First-principles data

monoclinic zirconia (space group P21/c), Ga-Ti pair (Ga_Zr–Ti_Zr)
functional: r2SCAN
remark: the host may rearrange around Ga_Zr–Ti_Zr(+1)
(+1/0) level relative to the valence band maximum: -0.09 eV

La4Bi2S9 (space group Pnma), native S interstitial
functional: r²SCAN+rVV10 with HSE06 band edges
remark: further charges may be stable
(0/-2) level relative to the valence band maximum: 1.69 eV
(0/-2) level's depth below the conduction band minimum: 0.02 eV

potassium lanthanum sulfide (space group R-3m), F-on-S substitution
functional: HSE06
(+1/0) level relative to the valence band maximum: 3.42 eV
(+1/0) level's depth below the conduction band minimum: 0.07 eV

AcSF (space group P4/nmm), F vacancy
functional: HSE06
(+1/0) level relative to the valence band maximum: 2.70 eV
(+1/0) level's depth below the conduction band minimum: 0.21 eV

K5Na3Mo4O16 (space group P1), K on the Na site, position 1a, x/a = 0.34, y/b = 0.67, z/c = 0.68
functional: DD-RSH-CAM
(+2/+1) level relative to the valence band maximum: 1.83 eV
(+2/+1) level's depth below the conduction band minimum: 6.62 eV
(+1/0) level relative to the valence band maximum: 2.72 eV
(+1/0) level's depth below the conduction band minimum: 5.74 eV

CaMgB14 (space group Imma), Al on B's site, site 16j at 0.16 0.06 0.84
functional: HSE06
(+1/0) level relative to the valence band maximum: 0.34 eV
(+1/0) level's depth below the conduction band minimum: 1.43 eV

BaTi2O5 (space group Pnma), C on O's site, site 4c at 0.33 0.25 0.07
functional: HSE06
remark: further charges may be stable
(-1/-2) level relative to the valence band maximum: 3.21 eV
(-1/-2) level's depth below the conduction band minimum: 1.32 eV

orthorhombic Ca2Si (space group Pnma), interstitial Li
functional: HSE06
(+1/0) level relative to the valence band maximum: 0.71 eV
(+1/0) level's depth below the conduction band minimum: 0.00 eV

K6Na3GaSb4 (space group P63/mmc), Mg-on-Ga substitution
functional: r²SCAN+rVV10 with HSE06 band edges
remark: further charges may be stable
(0/-1) level relative to the valence band maximum: 0.77 eV
(0/-1) level's depth below the conduction band minimum: 0.61 eV

indium monosulfide (space group Pnnm), Se-on-S substitution
functional: r²SCAN with HSE06 band edges
(+2/0) level relative to the valence band maximum: 0.03 eV
(+2/0) level's depth below the conduction band minimum: 2.17 eV

WMoS4 (space group Amm2), S vacancy, site 4d at 0 0.12 0.33
functional: r²SCAN+rVV10 with HSE06 band edges
(0/-1) level relative to the valence band maximum: 0.92 eV
(0/-1) level's depth below the conduction band minimum: 0.61 eV

antimony trisulfide (space group C2/m), native S interstitial
functional: r²SCAN+rVV10 with HSE06 band edges
(+2/0) level relative to the valence band maximum: 0.41 eV
(+2/0) level's depth below the conduction band minimum: 1.20 eV
(0/-2) level relative to the valence band maximum: 1.03 eV
(0/-2) level's depth below the conduction band minimum: 0.58 eV

Ba2GeSb4S10 (space group P42/mbc), As-on-Ge substitution
functional: HSE06
(+1/-1) level relative to the valence band maximum: 1.28 eV
(+1/-1) level's depth below the conduction band minimum: 0.58 eV

Cu2ZnSnS4 (space group Pmn21), interstitial H
functional: r²SCAN with HSE06 band edges
(+1/-1) level relative to the valence band maximum: 0.99 eV
(+1/-1) level's depth below the conduction band minimum: 0.24 eV

NdB3O6 (space group C2/c), Cl on O's site, site 8f at 0.2 0.41 0.5
functional: HSE06
remark: 4f levels left out
(+1/-1) level relative to the valence band maximum: 4.92 eV
(+1/-1) level's depth below the conduction band minimum: 2.47 eV

CuMgInTe3 (space group Cm), Te-site vacancy, position 2a, x/a = 0.5, y/b = 0, z/c = 0.2
functional: HSE06
remark: further charges may be stable
(+2/0) level relative to the valence band maximum: 0.21 eV
(+2/0) level's depth below the conduction band minimum: 1.21 eV